Calculated properties

Within r2SCAN+D3(BJ), triclinic C₁₆H₁₀ZnN₄O₂ (space group P1̄, triclinic) (at 2 GPa) is found to have a lowest zone-center optical phonon frequency (negative if imaginary) of -73.72 cm^-1. Within DFT (r2SCAN), orthorhombic CsMg₂Pb₂As₃ (cesium magnesium lead arsenide) (space group Pmmm, orthorhombic) is found to have a volume of 31.6 Å^3/atom. tetragonal La-Fe-Al compound LaFe₄Al₈ (space group I4/mmm, tetragonal) (-2.25% equibiaxial strain in (001)) was studied in r2SCAN+rVV10, where its calculated energy band gap equals 0.00 eV. trigonal Fe-Co-Pd compound Fe₂Co₉Pd (space group P3m1, trigonal) (+1% uniaxial strain parallel to [0001]) was studied in DFT (PBEsol), where its average lateral strain equals -0.222 %. Within DFT (PBEsol), YPt2Ge2 (space group P4/nmm) (at 6 GPa) is found to have a lowest zone-center optical phonon frequency (negative if imaginary) of 55.53 cm^-1. monoclinic Fe-Co-Pt compound Fe₂Co₇Pt₃ (space group Cm, monoclinic) (-3% biaxial strain parallel to (001), zero out-of-plane strain) was studied in DFT (PBEsol), where its net magnetization equals 1.44 μB per atom. Within rVV10, C8H5NiS5 (space group P21) (at 1.5 GPa) is found to have a max. atomic spin moment ms of 0.381 Bohr magnetons. B3N2As (space group R32) (-2.25% biaxial strain in the (0001) plane) was studied in rVV10, where its elastic strain energy equals 16.00 meV atom⁻¹ and its direction-averaged in-plane stress σip (positive for tension) equals -8.887 GPa. tetragonal EuNi₄Sb₂ (europium nickel antimonide) (space group P4₂/mnm, tetragonal) was studied in DFT (PBEsol), where its mass per unit volume equals 9.262 g/cm3, its average nearest-neighbor distance ⟨dNN⟩ equals 2.566 Å, its cell parameter a equals 7.560 Å, its unit-cell edge length c equals 3.954 Å and its minimum nearest-neighbour distance for Ni equals 2.472 Å. Within PET-OMat-S (machine-learned potential), monoclinic Yb₄SiSe₃ (space group P2/c, monoclinic) is found to have a volume of 23.0 Å^3/atom. Within SevenNet-0 (machine-learned potential), La2Ir4GaSi3 (space group P-4m2) is found to have a C44 of 34.47 GPa, a Poisson's ratio νH in the Hill approximation of 0.412, a longitudinal sound speed in the polycrystalline material of 4.124 km s⁻¹, a speed of sound (shear waves, polycrystal) of 1.592 km s⁻¹ and an elastic Debye temperature θD of 204.4 K. monoclinic Au₂Co₂TeO₆ (space group C2/m, monoclinic) (+1.5% equibiaxial strain in (010)) was studied in DFT (PBEsol), where its density of states within about 0.4 eV of the Fermi energy equals 0.583 states/eV per atom, its spin polarisation of the electronic states near the Fermi level equals -56.63 %, its max. atomic spin moment ms equals 2.507 Bohr magnetons, its elastic strain energy equals 4.022 meV atom⁻¹ and its direction-averaged in-plane stress σip (positive for tension) equals 3.300 GPa. Within DFT (r2SCAN), tetragonal CaCoNiGe₂ (calcium cobalt nickel germanide) (space group P4₂/mmc, tetragonal) is found to have a reflectivity at 589 nm of 44.39 %, a n(589 nm) of 2.154, a k (589 nm) of 2.355, a n(193 nm) of 1.744 and a k (193 nm) of 1.856. Within HISS, monoclinic Ir-Co-Ag-Al compound IrCo₂AgAl₄ (space group C2, monoclinic) is found to have a density of states within about 0.4 eV of the Fermi energy of 0.289 states/eV per atom. Within DFT (r2SCAN), cubic Sc₂GeSe₄ (space group Fd3̄m, cubic) is found to have an average electron effective mass of 0.63 mₑ. orthorhombic InPS₃ (space group Immm, orthorhombic) was studied in DFT (r2SCAN), where its median of the energy distribution of optical transitions equals 5.199 eV. AgCu (space group P4/mmm) (+1% uniaxial strain along [100]) was studied in AM05, where its density of states within about 0.2 eV of the Fermi energy equals 0.288 states/eV per atom. Within DFT (r2SCAN), CdI2-type zirconium(IV) telluride (+2% uniaxial strain parallel to [112̄0]) is found to have a calculated energy band gap of 0.00 eV. Within HSEsol, cubic Rh-Cu compound RhCu (space group Pm3̄m, cubic) is found to have a density of states within about 0.2 eV of the Fermi energy of 0.421 states/eV per atom, a spin polarisation of the electronic states near the Fermi level of -67.35 % and a max. atomic spin moment ms of 1.139 Bohr magnetons. Within DFT (r2SCAN), triclinic Th₂NAsO (space group P1, triclinic) is found to have a reciprocal of the direction-averaged inverse hole effective mass of 0.842 mₑ and an energy per atom referenced to the P3m1 atomic arrangement of -0.019 meV atom⁻¹. tetragonal barium titanium oxide was studied in AK13, where its median of the energy distribution of optical transitions equals 6.282 eV. Within r2SCAN+rVV10, monoclinic ordered MoTe₁.₇₅Se₀.₂₅ (space group Cm, monoclinic) (-3.6% biaxial strain parallel to (100), zero out-of-plane strain) is found to have an elastic strain energy of 37.46 meV atom⁻¹ and a direction-averaged in-plane stress σip (positive for tension) of -6.984 GPa. TlTeS (space group P21/c) was studied in revTPSS, where its calculated energy band gap equals 0.00 eV. Within MACE-MPA-0+D3(BJ) (machine-learned potential), B3 magnesium selenide (remark: without LO-TO splitting) is found to have a highest-frequency Γ mode without LO–TO splitting of 265 cm^-1.